Calculated properties

## rutile (titania)
DFT-PBE results
formation energy per atom: -3.04 eV/atom
expt.: formation enthalpy -218 kcal/mol (rutile, 298 K)

## wolframite-type scandium niobate
DFT (LDA) results
formation energy per atom: -3.50 eV/atom

## ordered Cd₀.₅Hg₀.₅As₂ [F222], 1/1 SL
DFT-PBEsol results
average volume per atom: 24.9 Å3/atom

## FeNi₂ intermetallic [P6̄m2]
DFT-PBE results
average volume per atom: 11.2 Å3/atom

## Sn₂Ge₂SeSTe₂ [Pm], 2/2 SL
DFT (r2SCAN) results
direction-averaged hole mass mh (harmonic mean): 0.222 m₀

## IrCu₃ intermetallic [R3̄m]
DFT (LDA) results
density of states N(E) averaged over approximately EF ± 0.4 eV: 0.603 states/eV per atom

## BaSrZrSnO₆ [Pmmm], 1/1 SL
DFT (r2SCAN) results
remark: doubtful: it includes the strain energy of another functional's geometry
formation energy per atom: -3.06 eV/atom

## Ti₂Mo₂CN₃ [P3m1]
DFT-PBEsol results
remark: doubtful
magnetic moment per atom: 0.09 μ_B/atom

## manganese arsenide [Pnma]
PET-OMat-S (machine-learned potential) results
average volume per atom: 14.1 Å3/atom

## Pt2GeSi [Pmn21]
PET-OMAD-S (machine-learned potential) results
formation energy per atom: -0.62 eV/atom

## InBNSb [R3m]
DFT-PBE results
average volume per atom: 17.8 Å3/atom

## In3GaTe2SeS [P3m1], 1 + 1 superlattice
MACE-MPA-0+D3(BJ) (machine-learned potential) results
incompressibility: 25 GPa

## cubic Laves phase HfZn₂
DFT-PBEsol results
remark: doubtful: the average over energy may be far from the value at the Fermi level itself, and can even change the other way
density of states N(E) averaged over approximately EF ± 0.4 eV: 0.891 states/eV per atom

## mercury arsenide (HgAs₂) [I4₁22]
DFT (r2SCAN) results
formation energy per atom: 0.02 eV/atom

## potassium lanthanum hafnium oxide (KLaHf₂O₆) [Pmm2]
DFT-PBE results
electron effective mass m*: 0.67 m₀

## indium monoselenide, free-standing 2D crystal
hybrid DFT (HSE06) results
E_vac − E_VBM: 6.55 eV

## Li2NaSi [I4/mmm]
DFT-PBE results
average volume per atom: 17.3 Å3/atom

## titanium diselenide, free-standing 2D crystal, 2L, parallel, top-layer Se over bottom-layer Ti
PET-OMat-S+D3(BJ) (machine-learned potential) results
interlayer binding energy Eb of the two sheets: 0.453 J m⁻²

## HfTiNb₂C₂N₂ [P3m1], 2/2 SL
PET-OMAD-S (machine-learned potential) results
average volume per atom: 10.7 Å3/atom

## platinum(IV) sulfide, free-standing 2D crystal, bilayer, parallel stacking, S over S
PBE+D3(BJ) results
E_vac − E_VBM: 6.01 eV

## Zn₄S₂TeSe [P4̄m2], 1/1 SL
SevenNet-l3i5 (machine-learned potential) results
incompressibility: 59 GPa

## SnGeSi₄ [I4̄m2], 1/1 SL
DFT-PBE results
direction-averaged hole mass mh (harmonic mean): 0.145 m₀
Hill shear modulus: 49.69 GPa
VRH Young's modulus: 121.1 GPa
highest Γ-point phonon frequency of the simulation cell: 449.1 cm-1
ν_VRH: 0.218
Vickers hardness (empirical model): 7.504 GPa

## ordered GaSe₀.₅S₀.₅, free-standing 2D crystal
DFT (LDA) results
remark: doubtful
E_vac − E_CBM: 3.82 eV

## Pb3CdTe2Se2 [P21/m], 2 + 2 superlattice
DFT (r2SCAN) results
mean Te–neighbor distance (6 nearest neighbors): 3.195 Å
mean Se–neighbor distance (6 nearest neighbors): 3.063 Å